## amorphous InGaZnO₄ with a low mass density of 5.24 g cm⁻³, O atom (bonded to 2 Ga and 2 Zn at 1.85 to 2.23 Å), sample 7, generated by quenching, no defect introduced
LAK on r2SCAN geometries results
remark: such values missed their lab check; a learned potential made the glass
¹⁷O C_Q: 2.86 MHz